First-principles data

HSE06 predicts that the F-As pair (F_i–As_N) in GaN (charge 0, spin 1/2, about Cs symmetry, nucleus: Ga with 3 N at 1.90 to 1.92 Å and 1 As at 2.31 Å, 2.31 Å from the atom with the most spin) (remark: this charge is never the stable one) has a ⁶⁹Ga quadrupole coupling constant of 40.7 MHz, a η_EFG of 0.20, a net unpaired spin inside the atomic Voronoi polyhedron of 0.125 electrons, a s-projected spin magnetization within the atom's PAW sphere of 0.006 electrons, a spin-up minus spin-down p occupation in the atom's PAW sphere of 0.076 electrons and a d-orbital spin population in the atom's PAW sphere of 0.020 electrons. r²SCAN on HSE06 geometries predicts that Ca on Ga's site next to N on O's site in beta-Ga2O3 in C2/m (charge +3, spin 1/2, on the O site with 3 Ga at a mean 1.91 Å and the Ga site with 6 O at a mean 2.00 Å, about C1 symmetry, nucleus: Ga with 4 O at 1.78 to 2.02 Å, 2.76 Å from the atom with the most spin) has a ⁶⁹Ga quadrupole coupling constant of 58.1 MHz and a net unpaired spin inside the atomic Voronoi polyhedron of 0.010 electrons.